Computed values

With rev-vdW-DF2, we obtain for the reaction Ir(C2H4)(acac)* → Ir(acac)* + C2H4* on Ir(100) (acac: acetylacetonate) a breaking Ir-C bond distance at the TS of 2.36 Å, an absolute value of the transition-state imaginary frequency, frozen slab of 92 1/cm, a net Bader charge on the adsorbate in the activated complex of -0.40 e and a ΔZPE‡ (forward) of -0.08 eV.